| crystal | system | functional | remark | [E(slab + n HCl) − E(bare slab) − n E(HCl)]/n [eV] |
|---|---|---|---|---|
| vacuum-separated ZrO$_2$ (001) slab containing 6 cation planes and constructed from the non-centrosymmetric orthorhombic structure (space group Pca2_1) | bulk P ∥ c, 1 HCl/face taken up in a 27 Å² cell, P+ and P− faces as cut | PBEsol on r2SCAN+rVV10 geometries | not checked against measurements; the film left that phase as it relaxed, and what it became depends on the search; rough, as the bare film leaves this phase | -1.902 |